{"compound": "Ta6CN2", "space_group": "P-31m", "system": "(10-10)-oriented surface", "method": "DFT (PBEsol)", "surface energy per unit area [J/m2]": 3.2}
{"compound": "AlCrV2O6", "space_group": "R3", "method": "HSE06 hybrid DFT", "highest magnetic moment on any atom [Bohr magnetons]": 2.38, "spontaneous magnetization [T]": 0.12, "ferromagnetic stabilization energy relative to the lowest competing magnetic order [meV per magnetic atom]": -32}
{"compound": "CdSe2O5", "space_group": "Pbcn", "method": "HSE06 hybrid DFT", "theoretical minimum vertical gap between the valence and conduction bands [eV]": 4.78, "theoretical Eg (with SOC) [eV]": 4.77}
{"compound": "Mg2Tc(BF4)6", "space_group": "P-1", "method": "r²SCAN+rVV10", "enthalpy of formation [eV per atom]": -3.1}